Simulation summary

| formula | symmetry | system | theory | result |
|---|---|---|---|---|
| In1 Pd3 | #221 | Pt_In center, with 12.5% platinum | DFT (r2SCAN) | lattice parameter a 3.994 Å; average of the 12 shortest interatomic distances from the doping site 2.800 Å; volume change per atom -0.875 % |
| La1 Rh1 | #11 | - | DFT (r2SCAN) | θD from elastic constants 175.9 K |
| güggenite (MgCu2O3) | - | Fe_Mg center, substitution level 1/8 | hybrid DFT (HSE06) | cell spin magnetic moment 2 μB; largest local spin magnetic moment μ_spin 4.143 μB |
| In3 Ir1 La3 Sn2 | #157 | - | DFT (r2SCAN) | mean density of states in a window of roughly ±0.4 eV centred on EF 0.366 states/eV per atom |
| Al2 Mo1 Ti1 | #44 | (010) face, 10.5-Å-thick slab | mBEEF | vacuum work function 4.40 eV |
| Al4 Cu1 In1 O8 | #216 | v_O (q = 0) center (next to 3 Al and 1 Cu), 28 atoms per supercell | hybrid DFT (HSE06) | calculated width of the largest electronic gap close to EF 2.332 eV; calculated electronic gap between occupied and empty levels 2.332 eV |
| ordered Y3GeSe1.5S0.5 | #2 | v_Se (q = 0) center (site 2 of 2), 36-atom simulation cell, with respect to the elemental phases | DFT (r2SCAN) | E_f 4.71 eV |
| Ge3 Ru1 Sr1 | #107 | (100) face, 13.3-Å-thick slab | r2SCAN+SOC | surface formation energy 0.93 J/m2 |